First-principles data

PBEsol on r2SCAN geometries run on lithium in place of an tantalum atom in amorphous Ta₄₀W₃₅Si₂₅, mean value over the sites sampled (remark: not checked against measurements; a learned potential made the glass; only 2 sites gave a value) finished: substitution energy (against bulk Li and bulk Ta) = 0.99 eV
r2SCAN+rVV10//rev-vdW-DF2 run on formation of N(CH₃)₂* and NH₂* from (CH₃)₂NNH₂* on rhodium (111) precovered with CO at an areal density of 9.9 × 10¹⁴ cm⁻², supercell area of 1.01 nm² (remark: the same calculation in rev-vdW-DF2 missed its lab check on clean surfaces' barriers; the surface itself rearranges; the energy of spin polarization is rev-vdW-DF2's; the layer rearranges into a higher form than its reference, and a lower one may exist; any barrier to entering the layer is left out; the saddle is mainly another motion than the bond's breaking; the slab's lower magnetic state isn't used) finished: energy of the transition state relative to the gas-phase reactant = -0.27 eV
HSE06-D3(BJ)//r2SCAN+rVV10 run on hydroxylated α-cristobalite SiO₂(101) with 4.9 single silanols per nm², reaction O-Fe(acac)2* + H2O → O-Fe(OH)(acac)* + Hacac (co-reactant's ligand exchange; following O-H* + Fe(acac)3 → O-Fe(acac)2* + Hacac; the grafted Fe is bonded to one O of the surface), 1.63 nm² supercell (remark: r2SCAN+rVV10 missed its lab check on barriers; a higher saddle may lie on the way; a lower path may exist) finished: activation barrier (from the adsorbed state) = 1.00 eV, transition-state energy (relative to the separated reactants) = 0.21 eV, reverse barrier (from the adsorbed products) = 0.08 eV, overall barrier (largest rise from any state to a later one, desorption included) = 1.55 eV
ωB97X-D3(BJ) run on gas-phase insertion Ti(N(CH3)2)2Cl2 + SiCl2 → Ti(N(CH3)2)2(SiCl3)Cl finished: Hirshfeld charge on the Ti in the product = 0.38 e, Hirshfeld charge on the Si in the product = 0.19 e
r2SCAN on HSE06 geometries run on baddeleyite-type HfO₂, Nb_Hf–Zr_Hf center, charge -1, spin 1, about C1 symmetry, nucleus: Hf with 7 O at 2.06 to 2.25 Å, 3.39 Å from the atom with the most spin (remark: hardly checked against measurements for such a metal; the isotropic part lacks core polarization) finished: isotropic ¹⁷⁷Hf hyperfine coupling a = 6.03 MHz, axial ¹⁷⁷Hf hyperfine coupling b (A∥ = a + 2b) = -0.17 MHz
optB86b-vdW on r2SCAN geometries run on PtAl₂ (Fm-3m), point defect Au_Al, chemical potentials bounded by the elemental phases or spontaneous vacancy formation, competing compounds not considered (remark: not checked against measurements) finished: solution energy (Pt-rich, Au from bulk Au) = -0.01 eV, solution energy (Al-rich, Au from bulk Au) = 1.32 eV
binary-encounter-Bethe (BEB) theory on G0W0 levels//ωB97X-D3(BJ) run on gaseous P(NMe2), name: (dimethylamido)phosphorus (remark: not checked against measurements) finished: total electron-impact ionization cross section at 8 eV = 0.263 Å², total electron-impact ionization cross section at 10 eV = 1.02 Å², total electron-impact ionization cross section at 12 eV = 1.81 Å², total electron-impact ionization cross section at 15 eV = 3.16 Å², total electron-impact ionization cross section at 20 eV = 5.86 Å², total electron-impact ionization cross section at 30 eV = 9.59 Å²
rev-vdW-DF2//r2SCAN+rVV10 run on Cl₂ on C-type (bixbyite) In₂O₃(111) after fluorination to 3.4 bridging F per square nanometre, undissociated, 0.56 molecules/nm² (remark: not checked against measurements) finished: adsorption energy (negative if bound) = -0.54 eV
r2SCAN ΔSCF on r2SCAN+rVV10 geometries run on Mo(110)-(2×1)-O (θ = 1/2, 3-fold hollow sites), O atom (in C12H10Co2O6; bonded to C, and to 2 Mo of the surface) of reacted dicobalt hexacarbonyl tert-butylacetylene (rearranged), areal coverage of 0.55 per square nanometer (remark: not checked against measurements; other products may be lower) finished: core-level O 1s binding-energy shift (relative to O bonded to C in gaseous CCTBA, after adding the adsorbate-free surface's work function) = -2.91 eV, initial-state part of the O 1s shift (relative to O bonded to C in gaseous CCTBA, after adding the adsorbate-free surface's work function) = -0.23 eV, final-state (screening) part of the O 1s shift (relative to O bonded to C in gaseous CCTBA, after adding the adsorbate-free surface's work function) = -2.68 eV
ωB97X-D3(BJ) run on post-reaction complex of the gas-phase protolysis Ir(CH₃O)₂F₄ + CH₃OH → Ir(CH₃O)₃F₃ + HF, total spin 3/2 finished: Ir-F distance (bond that the reaction breaks) = 3.70 Å, Ir-F Mayer bond order (bond that the reaction breaks) = 0.03, H-O distance (bond that the reaction breaks) = 2.88 Å, H-O Mayer bond order (bond that the reaction breaks) = 0.00, Ir-O distance (bond that the reaction forms) = 1.87 Å, Ir-O Mayer bond order (bond that the reaction forms) = 1.07
PBEsol ΔSCF on r2SCAN+rVV10 geometries run on bare Pt(111), O atom (bonded to 3 Pt of the surface) of reacted O3 (split into O2 (on Pt) and O (on Pt)), coverage 0.94 per nm² (remark: not checked against measurements; other products may be lower) finished: core-level O 1s binding-energy shift (relative to O bonded to O in gaseous O3, after adding the adsorbate-free surface's work function) = -5.68 eV
HSE06-D3(BJ)//r2SCAN+rVV10 run on (2×1)-reconstructed Si₀.₅Ge₀.₅(100) surface with each dimer atom terminated by one hydrogen atom, etch step (*Ge)2(*SiH)Ge• + COF2(g) → (*Ge)2(*SiH)GeF + COF(g) (the dangling bond taking F from COF2), cell area 1.22 nm² (remark: its k-points omit Γ, so the gap may be too wide; one random arrangement of the alloy) finished: lowest unoccupied level of the slab (after the step, with any gaseous product gone, relative to vacuum) = -3.56 eV
ωB97M-V/C-PCM//B3LYP-D4 with no outer waters run on reaction [Cu(H₂O)₆]²⁺ + C₆H₁₂NO₄⁻ ⇌ [Cu(C₆H₁₂NO₄)(H₂O)₂]⁺ + 4 H₂O in aqueous solution, ligand, in any protonation state: bicinate (remark: the same calculation in ωB97M-V/SMD missed its lab check) finished: log10 of the binding constant at 25 °C = 25.3
optB88-vdW//rev-vdW-DF2 run on the reaction CH3OH* → CH3O* + H* on Ru(0001) precovered with 2.0 CH2CHCHCH2 per nm², 1.02 nm² cell (remark: not checked against measurements) finished: reaction energy (each species adsorbed separately) = -0.65 eV
r2SCAN+rVV10 run on OH-modified Si(111) with one Si–OH bond at every surface Si atom, band of the Hf-Cl stretch of Cl bonded to Hf (mixed with the motion of the slab's own bonds; 2 modes per cell) at the reacting site after the step O-H* + HfCl4 → O-HfCl3* + HCl, 1.2 nm² surface cell (remark: an idealized termination; the product may have lower forms; less sure, as it couples to atoms that were held) finished: harmonic wavenumber of the band's lowest mode = 341 cm-1, harmonic wavenumber of the band's highest mode = 373 cm-1, harmonic wavenumber (as seen by a field normal to the surface) = 368 cm-1, harmonic wavenumber (as seen by a field parallel to the surface) = 357 cm-1
r2SCAN-D4//ωB97X-D3(BJ) run on dissociative ionization of gaseous Cr(CO)₄(PF₃) by electron impact to give Cr(CO)₄ + PF₃⁺ + 2 e⁻ (remark: not checked against measurements) finished: thermochemical threshold energy at 0 K = 12.67 eV
CCSD(T)//ωB97X-D3(BJ) run on the gas-phase ion-pair formation e⁻ + GaCl(NEt2) → GaCl⁻ + NEt2⁺ (rearranged) + e⁻ (remark: not checked against measurements) finished: thermochemical threshold energy at 0 K = 5.83 eV
r2SCAN+rVV10 run on a single Nb adatom on bare AlN(10-10) (remark: functionals disagree on its spin) finished: distance to the nearest N atom (at its lowest site) = 2.15 Å, height above the clean surface's outermost atom (at its lowest site) = 1.61 Å, Bader charge (at its lowest site) = 0.41 e, magnitude of its Hirshfeld spin moment (at its lowest site) = 2.25 μB
rev-vdW-DF2//r2SCAN+rVV10 run on a-Si₃N₄ surface at coverages of 4.3 nm⁻² for NH₂ and 4.3 nm⁻² for NH, etch step (*N)SiF3 + HCl(g) → *NH + SiClF3(g) (HCl breaking the last Si-N back bond; once the site has reacted with 2 HF), four-coordinate Si site, Si-F = 1.58/1.58/1.58 Å and Si-N = 1.67 Å in the initial state, 1.67 Å bond dissociates, 1.16 nm² periodic cell (remark: not checked against measurements; a proton is already shared or passed in the adsorbed state; one patch of a glass that a learned potential made; one site of one small amorphous model; the surface is metastable, as it has a lower form) finished: adsorption energy before reaction (negative if bound) = -1.02 eV
HISS run on cubic Y₂O₃, point defect Zn_Y, 6-fold O-coordinated Y site, mean distance 2.28 Å, total magnetic moment 0 μB for q = -1 and 1 μB for q = -2 (remark: it has rearranged away from the named sites; one charge is never the lowest (negative U); such values missed their lab check) finished: vertical photoionization energy (electron release from charge -2) = 1.98 eV
RPBE//r2SCAN+rVV10 run on bare InP(110), reaction ZnEt2 → ZnEt* + Et* (dissociative adsorption), 1.47 nm² cell (remark: r2SCAN+rVV10 missed its lab check on barriers) finished: activation barrier (from the adsorbed state) = 0.11 eV, transition-state energy (relative to the separated reactants) = 0.47 eV, reverse barrier = 0.78 eV, overall barrier (largest rise from any state to a later one) = 0.47 eV
r2SCAN with a full core hole run on amorphous In-Ga-Zn-O (In:Ga:Zn = 1:2:1), O atom (neighbours Ga at 1.80 Å (which has 4 O), Zn at 1.90 Å (4 O), Zn at 1.93 Å (4 O)), quenched, defect-free, sample ID 6, 1 eV broadening applied, energy calibrant: measured ZnO peak (remark: not checked against measurements; a learned potential made the glass) finished: peak cross-section of the O K-edge absorption (1st of 2 peaks) = 1.21 Mb, peak cross-section of the O K-edge absorption (2nd of 2 peaks) = 0.92 Mb
TASK run on missing O atom near the interface of amorphous Al₂O₃ with amorphous InGa₃Zn₂O₈, z = 2.0 Å into amorphous Al₂O₃, with z = 0 at interface 1 (remark: one site in one model; one charge is only metastable; the defect moves or rebonds away from this site; an unsure charge correction; a lower structure may be missing; the same calculation in HSE06 missed its lab check) finished: transition level above valence band of amorphous InGa3Zn2O8 (+2/+1) = 3.90 eV, transition level above valence band of amorphous InGa3Zn2O8 (+2/0) = 2.84 eV
LAK on r2SCAN geometries run on amorphous In-Ga-Zn oxide (In:Ga:Zn = 3:2:1), O atom (bonded to 4 In; 2.68 Å from the defect) at an O vacancy with one H 2.8 Å away (charge -1; as H on metal; the missing O was bonded to 4 In; the metals nearest to the vacant site are In at 1.7 Å, In at 2.0 Å, In at 2.2 Å, In at 2.4 Å and Ga at 3.4 Å) (remark: such values missed their lab check; a learned potential made the glass; it may ionize in a larger cell; metals trap two of the electrons, and in HSE06 such forms are almost never as stable as charge +1) finished: quadrupole coupling C_Q of ¹⁷O = 2.55 MHz